Simulation summary

| compound | symmetry | system | theory | remark | result |
|---|---|---|---|---|---|
| ordered SnTe₀.₅Se₀.₅ | Pmc2₁, orthorhombic | - | r2SCAN+rVV10 | - | formation enthalpy -0.4 eV per atom |
| BP | P63mc | (20-21) surface | r2SCAN+rVV10 | may be polar | specific surface energy 2.5 J m⁻² |
| Zr₂Se₃ | R3̄c, rhombohedral | - | DFT (r2SCAN) | - | computed energy band gap 0.0 eV |
| Ga₃VO₇ | R3m, rhombohedral | - | DFT (r2SCAN) | - | shear modulus 58 GPa; Young's modulus of elasticity 155 GPa |
| Ti₄VC₅ | C2/m, monoclinic | - | DFT (r2SCAN) | - | London magnetic penetration depth of the defect-free crystal (r2SCAN plus any SOC correction) 58 nm; r2SCAN superconducting coherence length in the clean limit, including any spin-orbit correction 701 nm; λ⟨ω²⟩ (r2SCAN, with any SOC correction) 1044 meV²; logarithmic average phonon frequency ω_log 40.2 meV |
| NiB₄O₇ | F4̄3m, cubic | (110) facet | r2SCAN+U | - | specific surface energy 0.8 J m⁻² |
| NbAl₄ | Cmcm, orthorhombic | - | DFT (r2SCAN) | - | transport spin polarization (negative if minority spins dominate) 0.00 %; smallest principal plasma frequency 3.11 eV; largest plasma energy ħω_p along any direction 3.93 eV; electron mean free path–resistivity product λρ_0 18.1 10⁻¹⁶ Ω m²; ρλ along the best axis 14.9 10⁻¹⁶ Ω m²; (ρλ)_max (worst axis) 21.6 10⁻¹⁶ Ω m² |
| zinc carbodiimide (ZnCN₂) | R3̄m, rhombohedral | - | DFT (r2SCAN) | - | static dielectric constant 16 |
| MgNiO₃ | R3̄, rhombohedral | - | DFT (r2SCAN) | - | volume 9 A^3/atom |
| Li₄Cu₂O | P4/nmm, tetragonal | (113) facet | DFT (r2SCAN) | - | specific surface energy 0.5 J m⁻² |
| NdHf₃S₆ | C2/m, monoclinic | (131) facet | r2SCAN+rVV10 | - | vacuum work function 3.6 eV |
| chalcopyrite zinc tin diphosphide | I4̄2d, tetragonal | (100) facet | DFT (r2SCAN) | - | specific surface energy 0.8 J m⁻² |
| SmPd5Ag4 | Cmmm | - | DFT (r2SCAN) | 4f moments left out | net magnetization 0.0 μ_B/atom |
| Sc₄Hf₂Si₆O₁₉N₂ | C2/m, monoclinic | - | DFT (r2SCAN) | - | net magnetization 0.0 μ_B/atom |
| Nb₄Ga₂C | Fd3̄m, cubic | - | DFT (r2SCAN) | - | formation enthalpy -0.5 eV per atom |
| Nd₂ScInO₆ | P31m, trigonal | (101̄0) facet | r2SCAN+rVV10 | - | specific surface energy 1.3 J m⁻² |